Ga2AlAs3 (space group Imm2), on the lattice of Ga2AlP3
functional: PBE
lowest ω_opt(Γ) (< 0 if imaginary): 65.51 cm⁻¹

Cu3Au-type Pt₃Zn
functional: AM05
lowest ω_opt(Γ) (< 0 if imaginary): 118.4 cm⁻¹

hexagonal-diamond Ge, +2.4% biaxial strain in the (10-10) plane
functional: PET-OMat-S (machine-learned potential)
lowest ω_opt(Γ) (< 0 if imaginary): 53.23 cm⁻¹

WCoGe (space group P3₁12)
functional: MACE-MPA-0 (machine-learned potential)
lowest ω_opt(Γ) (< 0 if imaginary): 55.46 cm⁻¹

WMo₂C₃ (space group P-6m2), at 3 GPa
functional: PET-OMAD-S (machine-learned potential)
lowest ω_opt(Γ) (< 0 if imaginary): 157.3 cm⁻¹

CdHg₄ZnS₆ (space group Cm)
functional: Stillinger-Weber (force field)
lowest ω_opt(Γ) (< 0 if imaginary): 61.03 cm⁻¹

BaB6 (space group Pm-3m), +3% biaxial strain in the (111) plane
functional: PET-OMat-S (machine-learned potential)
lowest ω_opt(Γ) (< 0 if imaginary): 145.9 cm⁻¹

trigonal Se (space group P3₂21), -3.6% biaxial strain in the (0001) plane
functional: LDA
lowest ω_opt(Γ) (< 0 if imaginary): 133.7 cm⁻¹

RuCoAl₂ (space group P4/mmm)
functional: LDA
lowest ω_opt(Γ) (< 0 if imaginary): 185.6 cm⁻¹

Mg₂Sb (space group Fm-3m)
functional: revPBE+D3(BJ)
lowest ω_opt(Γ) (< 0 if imaginary): 190.0 cm⁻¹

Th₂Ag (space group I4/mcm)
functional: PET-OMat-S (machine-learned potential)
lowest ω_opt(Γ) (< 0 if imaginary): 47.33 cm⁻¹

Al2NP (space group P3m1)
functional: PBEsol
lowest ω_opt(Γ) (< 0 if imaginary): 145.3 cm⁻¹

PdFe (space group P-6m2)
functional: EAM (force field)
lowest ω_opt(Γ) (< 0 if imaginary): 103.8 cm⁻¹

CSi₃ (space group P3m1), +0.5% uniaxial strain along [0001]
functional: PBE
lowest ω_opt(Γ) (< 0 if imaginary): 138.1 cm⁻¹

MoCoAl₁₀ (space group R-3)
functional: PET-OMat-S (machine-learned potential)
lowest ω_opt(Γ) (< 0 if imaginary): 108.1 cm⁻¹

InS, isolated sheet, on the lattice of InSe
functional: LDA
lowest ω_opt(Γ) (< 0 if imaginary): 43.49 cm⁻¹

gamma-InSe, -2% uniaxial strain along [0001]
functional: PBE+D3(BJ)
lowest ω_opt(Γ) (< 0 if imaginary): 40.01 cm⁻¹

ZrSiTe, sheet
functional: PBEsol
remark: doubtful: differences from other cells or methods may come from unequal k-meshes, smearings or other settings
lowest ω_opt(Γ) (< 0 if imaginary): 65.85 cm⁻¹

Zr₂Ag (space group I4/mmm)
functional: r2SCAN
lowest ω_opt(Γ) (< 0 if imaginary): 115.5 cm⁻¹

AlIn2P2As (space group I-4m2)
functional: PBEsol
lowest ω_opt(Γ) (< 0 if imaginary): 55.30 cm⁻¹

TlNbO₃ (space group Pbcm)
functional: PBEsol
lowest ω_opt(Γ) (< 0 if imaginary): -67.52 cm⁻¹

MgZn2Se3 (space group Immm)
functional: PET-OMAD-S (machine-learned potential)
lowest ω_opt(Γ) (< 0 if imaginary): 43.65 cm⁻¹

GaIn₄P₄As (space group R3m)
functional: PBEsol
lowest ω_opt(Γ) (< 0 if imaginary): 35.01 cm⁻¹

BiCuSeO (space group P4/nmm), at 8 GPa
functional: LDA
lowest ω_opt(Γ) (< 0 if imaginary): 66.81 cm⁻¹